Compound, Space group, System, Theory, Remark, Result
monoclinic TiC₂O₆, #14, -, HSE06, doubtful: two programs disagree under PBEsol, unit-cell parameter c 6.908 Å
rhombohedral ordered Sn₁.₅Ge₀.₅SiN₄, #160, "As(N) (next to 2 Si and 2 Sn), 1/16 substitution", r2SCAN, -, unit-cell parameter c 14.90 Å; average distance from the dopant site to its 4 nearest neighbors 2.401 Å; atomic volume change ΔΩ/Ω0 8.468 %
triclinic Na₂MgH₄S₂O₈, #2, -, r²SCAN+D3(BJ), doubtful: two programs disagree under rev-vdW-DF2, unit-cell parameter c 7.231 Å
tetragonal Cu₆ZnO₈, #139, "Se(O), 1/16 substitution", r2SCAN, -, unit-cell parameter c 9.195 Å; average distance from the dopant site to its 3 nearest neighbors 2.219 Å; atomic volume change ΔΩ/Ω0 5.736 %
orthorhombic Rb₂SnTe₅, #69, "Sb(Te) (6-fold site), 1/20 substitution", r2SCAN, -, unit-cell parameter c 15.82 Å; average distance from the dopant site to its 2 nearest neighbors 2.837 Å; atomic volume change ΔΩ/Ω0 1.025 %
tetragonal silver thiogallate, -, "Ti(Ag), 1/8 substitution", r2SCAN, doubtful: two programs disagree under PBEsol, unit-cell parameter c 10.55 Å
tetragonal K₂CaCdSb₂, #115, "S(Sb), 1/8 substitution", r2SCAN, -, unit-cell parameter c 8.363 Å; average distance from the dopant site to its 4 nearest neighbors 3.050 Å; atomic volume change ΔΩ/Ω0 -1.430 %
δ′-dititanium nitride, #141, "As(Ti), 1/20 substitution", r2SCAN, -, unit-cell parameter c 8.923 Å; average distance from the dopant site to its 3 nearest neighbors 2.532 Å; atomic volume change ΔΩ/Ω0 1.645 %
HfTiTa2Ge2, I4mm, "Pb substituting for Ta, 1 in 10", r2SCAN, -, unit-cell parameter c 14.50 Å; average distance from the dopant site to its 12 nearest neighbors 2.956 Å; atomic volume change ΔΩ/Ω0 1.540 %
chalcopyrite silver aluminium sulfide, -, "Na(Al), 25% Na doping", r2SCAN, -, unit-cell parameter c 11.03 Å; average distance from the dopant site to its 4 nearest neighbors 2.653 Å; atomic volume change ΔΩ/Ω0 4.569 %
zircon scandium vanadate, -, "W(Sc), 1/6 substitution", r2SCAN, -, unit-cell parameter c 6.236 Å; atomic volume change ΔΩ/Ω0 -0.068 %
rhombohedral ordered Sn₀.₂₅Ge₀.₇₅Te, #160, "Hg(Ge), 1/12 substitution", r2SCAN, doubtful, unit-cell parameter c 11.39 Å; average distance from the dopant site to its 6 nearest neighbors 3.318 Å
monoclinic SrTiVO₅, #15, "Rb(Sr), 1/4 substitution", r2SCAN, -, unit-cell parameter c 7.224 Å
delafossite YCuO₂, #166, "Ti(Y), 1/7 substitution", r2SCAN, doubtful, unit-cell parameter c 17.01 Å
rhombohedral CsCdAs₃O₆, #146, "F(O) (next to 1 As), 8.33% F doping", PBEsol, -, unit-cell parameter c 7.858 Å; d_avg (doped site to nearest atom) 1.814 Å; atomic volume change ΔΩ/Ω0 8.458 %
rhombohedral GeBi₂Se₄, #166, "Ti(Bi), 1/8 substitution", r²SCAN+rVV10, doubtful, unit-cell parameter c 38.90 Å